Computed values

With r2SCAN+rVV10, we obtain for L12 PdCu₃ (remark: doubtful: the k-mesh, or the interpolation on it, may be too coarse) a density of states within about 0.2 eV of the Fermi level of 0.366 states/eV per atom and a mean Fermi velocity of 7.249 10⁵ m/s.

With HSE, we obtain for Au₂SnSb₂ (space group No. 166) ((0001) biaxial strain, ε = -3%) a calculated band gap of 0.0 eV.

Calculations on CSe2 (space group Pa-3) (at 6 GPa) with DD-r2SCANH yield a calculated smallest direct gap of 2.869 eV.

Calculations on Ti3MoCu3 (space group R3m) (at 3 GPa) with r²SCAN yield a density of states within about 0.2 eV of the Fermi level of 0.834 states/eV per atom.

Calculations on HfCuGeSi (space group No. 129) with HSE yield a calculated band gap of 0.0 eV.

Calculations on Fe₂Ni₉Pb (space group No. 123) with HISS yield a density of states within about 0.4 eV of the Fermi level of 0.222 states/eV per atom, a spin polarisation near the Fermi level of 11.60 % and a largest spin moment on one atom of 3.624 μB.

Calculations on Hg₃SeTe₂ (space group No. 119) with PET-MAD-S 1.6 (machine-learned potential) yield an energy of formation of -0.2 eV/atom.

Calculations on Cu₄Cd₂SnSiS₂Se₆ (space group No. 8) ([001] axis strained uniaxially by +3%) with r2SCAN0 yield a calculated band gap of 2.0 eV.